Simulation summary

## Al3 Y1 (P6_3/mmc), aluminum-site chlorine
PBEsol results
remark: not checked against measurements
formation energy relative to that of Cl's most stable site (extreme Al-rich limit, where a native defect costs no energy): 0.13 eV
formation energy relative to that of Cl's most stable site (extreme Y-rich limit, where a native defect costs no energy): 0.00 eV
formation energy relative to that of Cl's most stable site (chemical potentials midway between their two extremes): 0.00 eV

## gaseous AlMe(SiMe3), name: methyl(trimethylsilyl)aluminium
ωB97M-V without VV10//ωB97X-D3(BJ) results
dipole moment: 0.46 D

## pristine ruthenium (0001) substrate, Zr atom (bonded to 4 Cl, and to Ru of the surface) of intact adsorbed ZrCl4, 0.99 nm⁻² coverage
r2SCAN+rVV10 results
shortest bond length Zr-Cl: 2.52 Å
longest bond length Zr-Cl: 2.57 Å
bond length Zr-Ru (to the surface): 2.36 Å
height above the adsorbate-free surface's top heavy atom: 2.2 Å

## ionizing electron–Ru(CO)₄(NH₃) collision in the gas phase that yields the Ru(CO)₄ cation, a neutral NH₃ fragment and 2 free electrons
PBE0-D3(BJ)//ωB97X-D3(BJ) results
remark: not checked against measurements
thermochemical threshold energy at 0 K: 8.38 eV

## oxygen vacancy with incorporated nitrogen near the interface between amorphous HfO₂ and the amorphous InGaZn₄O₇ beneath it, 6.7 Å deep in a-InGaZn₄O₇, measured from interface 1
r²SCAN results
remark: one site in one model; a lower structure may be missing; includes a wider rearrangement of the stack; not checked against measurements
binding energy (positive if bound) relative to a free N atom (charge +2 before and after): 1.58 eV
binding energy (positive if bound) relative to a free N atom (Fermi level at the VBM of amorphous InGaZn4O7): 1.88 eV
binding energy (positive if bound) relative to a free N atom (Fermi level at mid-gap of amorphous InGaZn4O7): 1.58 eV

## orthorhombic ReAl₆ (Cmcm, orthorhombic), random distribution of Re on the Al sublattice, c = 6.1/100 per lattice site, or 7% relative to Al sites only
PBEsol results
remark: the perfect host distorts too; many defects may have changed form on relaxing
density of states at the Fermi level: 0.32 states/(eV atom)

## Mo(110), with half a layer of O in threefold hollows (2×1), C atom (in CO; bonded to O, and to 3 Mo of the surface) of reacted W(CO)6 (split into C5O5W (on Mo and O) and CO (on Mo)), coverage 0.89 per nm²
r2SCAN+rVV10 results
remark: other products may be lower
bond length C-O: 1.17 Å
shortest bond length C-Mo (to the surface): 2.00 Å
longest bond length C-Mo (to the surface): 2.61 Å
height above the adsorbate-free surface's top heavy atom: 0.6 Å

## bare amorphous HfO2, etch step *OH + *OH → *O + H2O(g) (H2O forming from OH and a neighbouring OH; once the site has reacted with 2 HF), 1.19 nm² cell
r2SCAN+rVV10 results
remark: not checked against measurements; one patch of a glass that a learned potential made; the initial surface may have a lower form
activation barrier: 1.58 eV
reverse barrier (from the adsorbed products): 0.53 eV

## the gas-phase reaction Hf(OH)3 → Hf(OH)2 + OH
ωB97M-V//PBE0-D3(BJ) results
remark: not checked against measurements
bond dissociation enthalpy at 298 K: 510.0 kJ/mol
Gibbs energy of reaction at 298 K and 1 bar: 473 kJ/mol
Gibbs energy of reaction at 500 K and 1 bar: 447 kJ/mol
Gibbs energy of reaction at 700 K and 1 bar: 422 kJ/mol

## HCl adsorbate on NH₂/NH-terminated β-Si₃N₄(0001) (6.0 NH₂ nm⁻², 6.0 NH nm⁻²), coverage 0.67 per nm², reacted: split into Cl (unbound) and H (on N), 1 Cl-H bond opened
r2SCAN+rVV10 results
remark: not checked against measurements; other products may be lower
reactive adsorption energy from the gas (negative if exothermic): -1.07 eV

## reaction Ti(N(CH3)2)4* → Ti(CH3NCH2)(N(CH3)2)3* + H* on Si-terminated TiSi(210) (axes b < c < a)
RPBE//rev-vdW-DF2 results
energy of the transition state relative to the gas-phase reactant: 1.40 eV

## InGaZnO₄ in a low-density amorphous state at 5.24 g/cm³, O atom (bonded to 2 Ga and 1 Zn; 3.03 Å from the defect) at an O vacancy holding one H (charge +1; as H on metal; the missing O was bonded to 2 Ga and 1 Zn; nearest metals Ga at 1.7 Å, Ga at 1.8 Å, Zn at 3.4 Å, Ga at 3.9 Å and In at 3.9 Å)
LAK on r2SCAN geometries results
remark: such values missed their lab check; a learned potential made the glass
quadrupole coupling C_Q of ¹⁷O: 4.47 MHz